Calculated properties

Hf2InC MAX phase in P63/mmc | hybrid DFT (HSE06) | electronic density of states near the Fermi level (within about 0.2 eV) 0.198 states/eV per atom